Computed values

Compound, Space group, System, Theory, Substitutional energy [eV]
AgMo2KC2, P-6m2, "Pt_Ag defect, 1/4 substitution", MACE-MPA-0 (machine-learned potential), -1.00